Simulation summary

HSE06 on r²SCAN geometries gives an In atom (bonded to 6 O; 3.92 Å from the defect) at an O vacancy (charge 0; the missing O was bonded to 1 In and 3 Zn; nearest metals Zn at 1.6 Å, In at 1.7 Å, Zn at 1.8 Å, Zn at 2.8 Å and Zn at 3.3 Å) in amorphous InGaZnO4 (remark: such values missed their lab check, which had only other elements; a learned potential made the glass; includes a lasting rearrangement of the glass; the sign means little, as η is near 1) a ¹¹⁵In NMR quadrupolar coupling parameter C_Q of -119 MHz.